Relaxed structures from a DFT study of Ag on Si's site at the 30° Shockley partial in Si (Fd-3m)

They can include metastable forms and reference structures, such as a clean host or a free molecule. Learned potentials proposed many of the starting structures, and made any amorphous part.

The defect in the perfect supercell (AgSi575, net moment 3 μB), relaxed in r2SCAN:
576
Lattice="20.0042 -18.8602 0 20.0042 18.8602 0 0 0 15.3993" pbc="T T T"
Si 20.004 -16.502 0.001
Si 22.227 -15.717 0.001
Si 15.559 -13.358 0
Si 22.226 -13.359 0.001
Si 17.782 -12.573 0
Si 24.449 -12.574 0.001
Si 11.114 -10.216 0
Si 17.782 -10.215 0
Si 24.449 -10.216 0.001
Si 13.336 -9.43 0
Si 20.005 -9.43 0
Si 26.673 -9.43 0
Si 13.336 -7.073 0
Si 20.003 -7.073 0
Si 26.657 -7.073 0.008
Si 8.891 -6.286 0
Si 15.559 -6.287 0
Si 22.226 -6.286 0
Si 28.881 -6.287 0.007
Si 8.891 -3.929 0
Si 15.559 -3.929 0
Si 22.227 -3.929 0
Si 35.562 -3.929 0.001
Si 4.446 -3.143 0
Si 11.114 -3.144 0
Si 17.782 -3.144 0
Si 24.449 -3.143 0
Si 31.113 -3.129 0.008
Si 4.446 -0.786 0
Si 11.114 -0.786 0
Si 17.782 -0.787 0
Si 24.45 -0.786 0
Si 31.113 -0.77 0.008
Si 37.787 -0.785 0.001
Si 0.001 0 0.001
Si 6.668 -0.001 0
Si 13.336 0 0
Si 20.005 0 0
Si 26.672 0.001 0
Si 33.341 0 0.001
Si 6.668 2.357 0
Si 13.336 2.357 0
Si 20.005 2.357 0
Si 26.672 2.358 0
Si 33.341 2.359 0.001
Si 8.891 3.142 0.001
Si 15.56 3.141 0
Si 22.227 3.143 0
Si 28.894 3.145 0
Si 35.564 3.145 0.001
Si 8.891 5.499 0.001
Si 15.56 5.498 0
Si 22.227 5.501 0
Si 28.895 5.502 0
Si 11.114 6.287 0.001
Si 17.782 6.286 0
Si 24.45 6.287 0
Si 31.118 6.287 0
Si 11.113 8.645 0.001
Si 17.783 8.643 0
Si 24.45 8.645 0
Si 13.341 9.415 0.007
Si 20.005 9.43 0
Si 26.673 9.431 0
Si 20.006 11.787 0
Si 26.673 11.788 0
Si 15.574 12.573 0.008
Si 22.228 12.573 0
Si 22.227 14.931 0
Si 17.781 15.717 0
Si 13.388 11.751 0.082
Si 18.893 -15.716 1.925
Si 18.892 -13.359 1.925
Si 25.561 -13.36 1.925
Si 14.448 -12.572 1.925
Si 21.115 -12.574 1.925
Si 14.448 -10.215 1.925
Si 21.115 -10.216 1.925
Si 27.783 -10.217 1.926
Si 10.002 -9.43 1.925
Si 16.67 -9.43 1.925
Si 23.337 -9.43 1.926
Si 10.003 -7.072 1.924
Si 16.67 -7.072 1.925
Si 23.33 -7.073 1.928
Si 30.007 -7.075 1.923
Si 12.225 -6.287 1.925
Si 18.892 -6.287 1.925
Si 25.55 -6.286 1.932
Si 32.23 -6.287 1.935
Si 5.557 -3.929 1.925
Si 12.225 -3.929 1.925
Si 18.893 -3.93 1.925
Si 25.56 -3.929 1.925
Si 32.231 -3.929 1.923
Si 7.78 -3.144 1.925
Si 14.448 -3.144 1.925
Si 21.115 -3.143 1.925
Si 27.784 -3.143 1.924
Si 34.453 -3.142 1.926
Si 1.113 -0.785 1.926
Si 7.78 -0.786 1.925
Si 14.448 -0.786 1.925
Si 21.116 -0.786 1.925
Si 27.783 -0.785 1.925
Si 34.452 -0.785 1.926
Si 3.335 0 1.925
Si 10.002 -0.001 1.925
Si 16.671 -0.001 1.925
Si 23.338 0 1.924
Si 30.002 0.011 1.932
Si 36.675 0.001 1.925
Si 3.334 2.358 1.925
Si 10.002 2.356 1.925
Si 16.671 2.356 1.925
Si 23.338 2.358 1.925
Si 30.004 2.366 1.928
Si 36.675 2.358 1.926
Si 5.557 3.143 1.925
Si 12.225 3.142 1.925
Si 18.893 3.143 1.925
Si 25.561 3.144 1.925
Si 32.229 3.145 1.926
Si 12.225 5.499 1.925
Si 18.894 5.5 1.925
Si 25.561 5.501 1.925
Si 32.229 5.502 1.925
Si 7.779 6.286 1.925
Si 14.451 6.274 1.931
Si 21.116 6.287 1.925
Si 27.783 6.288 1.925
Si 14.454 8.629 1.933
Si 21.116 8.644 1.925
Si 27.784 8.645 1.925
Si 10.002 9.429 1.926
Si 16.671 9.43 1.924
Si 23.339 9.43 1.925
Si 16.687 11.787 1.933
Si 23.34 11.788 1.925
Si 18.906 12.574 1.931
Si 25.562 12.574 1.925
Si 18.895 14.931 1.925
Si 21.117 15.718 1.925
Si 15.559 -13.359 3.85
Si 24.449 -12.574 3.85
Si 11.114 -10.215 3.85
Si 17.781 -10.216 3.85
Si 13.336 -9.43 3.85
Si 26.672 -9.43 3.85
Si 13.336 -7.072 3.85
Si 26.671 -7.073 3.85
Si 8.892 -6.287 3.849
Si 15.558 -6.287 3.849
Si 28.895 -6.287 3.848
Si 8.891 -3.929 3.85
Si 15.559 -3.929 3.85
Si 28.896 -3.93 3.849
Si 11.114 -3.144 3.85
Si 17.782 -3.144 3.849
Si 24.449 -3.143 3.85
Si 31.119 -3.143 3.848
Si 11.114 -0.787 3.85
Si 17.782 -0.788 3.849
Si 24.449 -0.785 3.85
Si 31.117 -0.784 3.85
Si 13.336 -0.001 3.85
Si 20.004 0 3.849
Si 26.672 0.001 3.85
Si 20.005 2.357 3.849
Si 22.227 3.143 3.849
Si 8.891 5.5 3.85
Si 22.228 5.501 3.849
Si 11.114 6.286 3.85
Si 24.45 6.287 3.85
Si 31.117 6.288 3.85
Si 24.451 8.644 3.85
Si 13.336 9.429 3.848
Si 26.673 9.431 3.849
Si 26.674 11.788 3.849
Si 15.559 12.574 3.849
Si 17.783 15.717 3.85
Si 20.004 -16.503 3.85
Si 22.227 -15.717 3.85
Si 22.227 -13.359 3.85
Si 17.781 -12.573 3.85
Si 24.449 -10.216 3.85
Si 20.003 -9.43 3.85
Si 20 -7.073 3.851
Si 22.221 -6.286 3.853
Si 22.226 -3.929 3.85
Si 35.564 -3.929 3.85
Si 4.446 -3.143 3.85
Si 4.446 -0.786 3.85
Si 37.786 -0.786 3.85
Si 0.001 0 3.85
Si 6.669 0 3.85
Si 33.34 0.001 3.85
Si 6.669 2.357 3.85
Si 13.337 2.356 3.85
Si 26.672 2.358 3.85
Si 33.34 2.358 3.85
Si 8.891 3.143 3.85
Si 15.561 3.137 3.852
Si 28.893 3.149 3.853
Si 35.563 3.144 3.85
Si 15.563 5.493 3.854
Si 28.894 5.505 3.851
Si 17.783 6.286 3.85
Si 11.113 8.643 3.85
Si 17.782 8.644 3.85
Si 20.006 9.43 3.85
Si 13.337 11.787 3.859
Si 20.013 11.787 3.855
Si 22.233 12.574 3.852
Si 22.228 14.931 3.85
Si 18.893 -15.717 5.775
Si 18.893 -13.359 5.775
Si 25.561 -13.359 5.775
Si 14.447 -12.573 5.775
Si 21.115 -12.574 5.775
Si 14.447 -10.216 5.775
Si 21.115 -10.216 5.775
Si 27.784 -10.216 5.775
Si 10.002 -9.429 5.775
Si 16.669 -9.43 5.775
Si 23.337 -9.43 5.775
Si 10.002 -7.072 5.775
Si 16.667 -7.073 5.775
Si 23.337 -7.073 5.774
Si 30.006 -7.072 5.775
Si 12.225 -6.287 5.775
Si 18.889 -6.287 5.775
Si 25.56 -6.287 5.774
Si 32.227 -6.285 5.775
Si 5.558 -3.929 5.775
Si 12.225 -3.929 5.775
Si 18.892 -3.93 5.775
Si 25.561 -3.929 5.774
Si 32.228 -3.928 5.775
Si 7.78 -3.143 5.775
Si 14.447 -3.144 5.775
Si 21.115 -3.143 5.774
Si 27.785 -3.144 5.774
Si 34.452 -3.143 5.775
Si 1.112 -0.786 5.775
Si 7.78 -0.786 5.775
Si 14.448 -0.787 5.775
Si 21.115 -0.786 5.774
Si 27.784 -0.786 5.774
Si 34.452 -0.785 5.775
Si 3.335 0 5.775
Si 10.003 0 5.775
Si 16.672 -0.005 5.775
Si 23.337 0.001 5.774
Si 30.006 0.001 5.774
Si 36.675 0 5.775
Si 3.334 2.358 5.775
Si 10.003 2.357 5.775
Si 16.673 2.351 5.775
Si 23.338 2.358 5.774
Si 30.006 2.359 5.774
Si 36.674 2.358 5.775
Si 5.557 3.143 5.775
Si 12.225 3.142 5.775
Si 18.894 3.142 5.775
Si 25.56 3.144 5.774
Si 32.229 3.145 5.775
Si 12.225 5.5 5.775
Si 18.895 5.5 5.775
Si 25.561 5.502 5.775
Si 32.229 5.502 5.775
Si 7.78 6.287 5.775
Si 14.448 6.285 5.775
Si 21.117 6.286 5.775
Si 27.782 6.291 5.775
Si 14.447 8.643 5.775
Si 21.117 8.643 5.775
Si 27.783 8.647 5.775
Si 10.002 9.43 5.774
Si 16.67 9.431 5.775
Si 23.34 9.43 5.775
Si 16.671 11.788 5.775
Si 23.345 11.787 5.775
Si 18.895 12.574 5.775
Si 25.566 12.574 5.775
Si 18.894 14.932 5.775
Si 21.117 15.717 5.775
Si 20.004 -16.503 7.7
Si 22.227 -15.717 7.7
Si 15.558 -13.359 7.7
Si 22.227 -13.359 7.7
Si 17.781 -12.573 7.7
Si 24.449 -12.574 7.7
Si 11.114 -10.215 7.7
Si 17.781 -10.216 7.7
Si 24.449 -10.216 7.699
Si 13.336 -9.429 7.7
Si 20.003 -9.43 7.699
Si 26.672 -9.43 7.699
Si 13.336 -7.072 7.7
Si 20 -7.073 7.698
Si 26.671 -7.072 7.699
Si 8.892 -6.287 7.7
Si 15.558 -6.286 7.7
Si 22.221 -6.287 7.696
Si 28.894 -6.287 7.701
Si 8.891 -3.929 7.7
Si 15.559 -3.929 7.7
Si 22.226 -3.929 7.699
Si 28.895 -3.929 7.7
Si 35.564 -3.928 7.699
Si 4.446 -3.143 7.7
Si 11.114 -3.144 7.7
Si 17.782 -3.145 7.7
Si 24.449 -3.142 7.698
Si 31.118 -3.142 7.701
Si 4.446 -0.786 7.7
Si 11.114 -0.787 7.7
Si 17.782 -0.788 7.7
Si 24.449 -0.785 7.699
Si 31.117 -0.784 7.699
Si 37.786 -0.786 7.7
Si 0 0 7.7
Si 6.669 0 7.7
Si 13.336 -0.001 7.7
Si 20.004 0 7.7
Si 26.671 0.001 7.698
Si 33.34 0.001 7.699
Si 6.668 2.357 7.7
Si 13.337 2.356 7.7
Si 20.005 2.357 7.7
Si 26.672 2.359 7.699
Si 33.34 2.358 7.699
Si 8.891 3.143 7.7
Si 15.561 3.137 7.698
Si 22.227 3.143 7.7
Si 28.893 3.149 7.697
Si 35.563 3.144 7.7
Si 8.891 5.5 7.7
Si 15.562 5.493 7.696
Si 22.228 5.501 7.7
Si 28.894 5.505 7.698
Si 11.114 6.286 7.7
Si 17.783 6.285 7.699
Si 24.45 6.287 7.7
Si 31.117 6.288 7.699
Si 11.113 8.643 7.699
Si 17.783 8.644 7.699
Si 24.451 8.645 7.7
Si 13.336 9.429 7.701
Si 20.006 9.43 7.699
Si 26.673 9.432 7.7
Si 13.337 11.787 7.692
Si 20.013 11.787 7.696
Si 26.674 11.789 7.701
Si 15.559 12.574 7.701
Si 22.233 12.574 7.698
Si 22.228 14.931 7.7
Si 17.782 15.717 7.7
Si 18.893 -15.717 9.624
Si 18.892 -13.359 9.624
Si 25.561 -13.36 9.624
Si 14.448 -12.572 9.624
Si 21.115 -12.574 9.624
Si 14.448 -10.215 9.624
Si 21.115 -10.217 9.624
Si 27.783 -10.217 9.624
Si 10.003 -9.43 9.625
Si 16.67 -9.43 9.625
Si 23.337 -9.431 9.624
Si 10.003 -7.072 9.625
Si 16.67 -7.072 9.625
Si 23.329 -7.073 9.621
Si 30.006 -7.075 9.625
Si 12.225 -6.287 9.625
Si 18.892 -6.287 9.625
Si 25.549 -6.286 9.617
Si 32.228 -6.286 9.615
Si 5.557 -3.929 9.625
Si 12.225 -3.929 9.625
Si 18.893 -3.93 9.625
Si 25.559 -3.929 9.623
Si 32.231 -3.928 9.626
Si 7.78 -3.144 9.625
Si 14.447 -3.144 9.625
Si 21.115 -3.144 9.624
Si 27.783 -3.143 9.625
Si 34.452 -3.142 9.624
Si 1.113 -0.785 9.624
Si 7.78 -0.786 9.625
Si 14.448 -0.786 9.625
Si 21.116 -0.786 9.624
Si 27.783 -0.784 9.623
Si 34.452 -0.785 9.624
Si 3.335 0 9.624
Si 10.002 -0.001 9.624
Si 16.671 -0.001 9.625
Si 23.338 0 9.624
Si 30.001 0.012 9.617
Si 36.675 0.001 9.625
Si 3.334 2.358 9.624
Si 10.002 2.356 9.624
Si 16.671 2.356 9.625
Si 23.338 2.358 9.624
Si 30.004 2.367 9.621
Si 36.675 2.358 9.624
Si 5.557 3.143 9.624
Si 12.225 3.142 9.625
Si 18.893 3.143 9.624
Si 25.561 3.144 9.624
Si 32.229 3.145 9.624
Si 12.225 5.499 9.624
Si 18.894 5.5 9.624
Si 25.561 5.501 9.624
Si 32.229 5.502 9.624
Si 7.779 6.286 9.625
Si 14.451 6.274 9.62
Si 21.116 6.287 9.624
Si 27.784 6.288 9.625
Si 14.453 8.628 9.616
Si 21.116 8.644 9.624
Si 27.784 8.645 9.625
Si 10.002 9.429 9.624
Si 16.671 9.429 9.625
Si 23.339 9.43 9.624
Si 16.687 11.787 9.616
Si 23.34 11.788 9.625
Si 18.906 12.574 9.62
Si 25.562 12.574 9.625
Si 18.895 14.932 9.625
Si 21.117 15.718 9.625
Si 20.004 -16.502 11.549
Si 22.227 -15.717 11.549
Si 15.559 -13.358 11.549
Si 22.226 -13.359 11.549
Si 17.782 -12.573 11.549
Si 24.449 -12.574 11.549
Si 11.114 -10.216 11.55
Si 17.782 -10.215 11.549
Si 24.449 -10.217 11.549
Si 13.336 -9.43 11.55
Si 20.005 -9.43 11.549
Si 26.672 -9.43 11.549
Si 13.336 -7.072 11.55
Si 20.003 -7.073 11.55
Si 26.656 -7.073 11.54
Si 8.891 -6.286 11.55
Si 15.559 -6.287 11.55
Si 22.225 -6.286 11.549
Si 28.88 -6.286 11.541
Si 8.891 -3.929 11.55
Si 15.559 -3.929 11.549
Si 22.226 -3.929 11.549
Si 35.562 -3.929 11.548
Si 4.445 -3.143 11.55
Si 11.114 -3.143 11.55
Si 17.782 -3.144 11.549
Si 24.449 -3.143 11.549
Si 31.112 -3.128 11.541
Si 4.445 -0.786 11.55
Si 11.114 -0.786 11.55
Si 17.782 -0.787 11.549
Si 24.45 -0.786 11.549
Si 31.112 -0.77 11.54
Si 37.787 -0.785 11.549
Si 0.001 0 11.549
Si 6.668 -0.001 11.549
Si 13.336 0 11.55
Si 20.005 0 11.549
Si 26.672 0.001 11.549
Si 33.341 0.001 11.549
Si 6.668 2.357 11.549
Si 13.336 2.357 11.55
Si 20.005 2.357 11.549
Si 26.672 2.358 11.549
Si 33.341 2.359 11.549
Si 8.891 3.142 11.549
Si 15.56 3.141 11.55
Si 22.227 3.143 11.549
Si 28.894 3.145 11.549
Si 35.564 3.145 11.549
Si 8.89 5.499 11.549
Si 15.56 5.498 11.55
Si 22.227 5.501 11.549
Si 28.895 5.503 11.55
Si 11.113 6.287 11.549
Si 17.782 6.286 11.549
Si 24.45 6.287 11.549
Si 31.118 6.287 11.55
Si 11.113 8.645 11.548
Si 17.783 8.643 11.549
Si 24.45 8.645 11.549
Si 13.342 9.415 11.542
Si 20.005 9.43 11.549
Si 26.673 9.431 11.549
Si 13.386 11.751 11.469
Si 20.007 11.788 11.55
Si 26.673 11.788 11.55
Si 15.574 12.573 11.542
Si 22.227 14.931 11.55
Si 17.781 15.717 11.55
Si 28.894 -3.928 11.55
Si 22.229 12.573 11.55
Si 18.897 -15.712 13.475
Si 18.895 -13.356 13.474
Si 25.555 -13.366 13.474
Si 14.447 -12.573 13.474
Si 21.117 -12.571 13.475
Si 14.448 -10.216 13.474
Si 21.117 -10.215 13.474
Si 27.773 -10.231 13.474
Si 10.002 -9.43 13.475
Si 16.67 -9.43 13.475
Si 23.34 -9.429 13.474
Si 10.003 -7.072 13.475
Si 16.67 -7.073 13.474
Si 23.338 -7.072 13.474
Si 29.908 -7.108 13.473
Si 12.225 -6.287 13.475
Si 18.892 -6.287 13.475
Si 25.561 -6.286 13.474
Ag 32.228 -6.284 13.476
Si 5.557 -3.929 13.475
Si 12.225 -3.929 13.474
Si 18.893 -3.93 13.474
Si 25.56 -3.928 13.474
Si 32.229 -3.822 13.474
Si 7.78 -3.143 13.475
Si 14.448 -3.144 13.474
Si 21.115 -3.143 13.474
Si 27.782 -3.142 13.473
Si 34.462 -3.129 13.474
Si 1.111 -0.787 13.475
Si 7.78 -0.786 13.475
Si 14.448 -0.786 13.474
Si 21.116 -0.786 13.474
Si 27.783 -0.785 13.474
Si 34.462 -0.77 13.474
Si 3.333 -0.002 13.475
Si 10.003 0 13.475
Si 16.671 -0.002 13.474
Si 23.338 0 13.474
Si 30.006 0.001 13.474
Si 36.684 0.011 13.475
Si 3.331 2.355 13.475
Si 10.002 2.357 13.475
Si 16.671 2.356 13.474
Si 23.338 2.358 13.474
Si 30.005 2.359 13.474
Si 36.679 2.366 13.474
Si 5.554 3.138 13.475
Si 12.225 3.144 13.475
Si 18.893 3.143 13.474
Si 25.561 3.144 13.474
Si 32.229 3.143 13.474
Si 12.225 5.502 13.475
Si 18.893 5.5 13.474
Si 25.561 5.501 13.474
Si 32.229 5.501 13.474
Si 7.773 6.274 13.475
Si 14.448 6.286 13.475
Si 21.116 6.287 13.474
Si 27.783 6.288 13.474
Si 14.45 8.644 13.474
Si 21.116 8.644 13.474
Si 27.784 8.645 13.474
Si 9.992 9.416 13.474
Si 16.672 9.428 13.474
Si 23.339 9.43 13.474
Si 16.671 11.785 13.474
Si 23.34 11.788 13.475
Si 18.893 12.573 13.475
Si 25.562 12.574 13.475
Si 18.891 14.93 13.475
Si 21.114 15.716 13.475
Si 28.895 -3.929 15.397
